Simulation summary

| crystal | space group | system | theory | remark | H adsorption energy (HSE06) [eV] |
|---|---|---|---|---|---|
| NbS26Ti6V7 | P-3, trigonal | (0001) face | the study of adsorption in HSE06 (starting from r2SCAN's structures) | on one of two sides that nearly tie | -0.74 |